* CrSn₂ (Fddd): DFT-r2SCAN heat of formation 0.31 eV per atom
* Pd₅Hg (P4/mmm): PET-OMAD-S (machine-learned potential) heat of formation -0.07 eV per atom